DFT results

* Pr3Al4Si6 (P-3m1, no. 164): r2SCAN 298 K rms displacement ⟨u_c²⟩^(1/2) of praseodymium atoms 0.075 Å, rms thermal displacement of Pr atoms normal to the c axis at 298 K 0.080 Å, 298 K rms displacement ⟨u_c²⟩^(1/2) of aluminum atoms 0.088 Å, rms thermal displacement of Al atoms normal to the c axis at 298 K 0.089 Å, 298 K rms displacement ⟨u_c²⟩^(1/2) of silicon atoms 0.085 Å, rms thermal displacement of Si atoms normal to the c axis at 298 K 0.083 Å
* Ga2SeS2 (Imm2, no. 44), conduction electrons: HSE06+SOC Seebeck coefficient at room temperature and a carrier concentration of 1e+18 cm⁻³ -309 μV K⁻¹, Seebeck coefficient at room temperature and a carrier concentration of 1e+19 cm⁻³ -133 μV K⁻¹, Seebeck coefficient at room temperature and a carrier concentration of 1e+20 cm⁻³ -47 μV K⁻¹
* Sr2ZnWO6 (P21/c, no. 14), at a temperature of 300 K: r2SCAN percentage ratio of third-order to harmonic forces under classical thermal sampling 15, 4ph percentage of the scattering rate of heat-carrying modes 12, percentage contribution of tunneling to thermal conductivity 20
* NiCO4 (P21, no. 4): r2SCAN+U and HSE06 stiffness coefficient c44 32.2 GPa, stiffness coefficient c55 28.2 GPa, stiffness coefficient c66 22.4 GPa, stiffness coefficient c15 0.3 GPa, stiffness coefficient c25 9.3 GPa, stiffness coefficient c35 -7.0 GPa